Simulation summary

* AlN, substitutional Sc impurity at the Al site adjacent to a substitutional Ge impurity at the Al site, charge +1, atom: Ge with 4 N at 1.85 to 1.89 Å, part of the defect: r²SCAN ΔSCF (remark: such values missed their lab check) core-level Ge 2p binding-energy shift (relative to Ge on Al's site at charge +1) -0.07 eV, initial-state part of the Ge 2p shift (relative to Ge on Al's site at charge +1) -0.05 eV, final-state (screening) part of the Ge 2p shift (relative to Ge on Al's site at charge +1) -0.02 eV
* Si0.5Ge0.5 grown pseudomorphically on Si(001), Ge atom (bonded to 3 Si at 2.40 to 2.55 Å; 2.1 Å from the defect's centre; 7.7 Å into the Si0.5Ge0.5 from the other interface) at a Si vacancy (charge 0; 7.7 Å into the Si0.5Ge0.5 from the interface) in a stack: r²SCAN ΔSCF on HSE06 geometries (remark: atoms' shifts narrowly missed their lab check; one small model of the interface) core-level Ge 2p binding-energy shift (relative to the same atom without the defect) -0.20 eV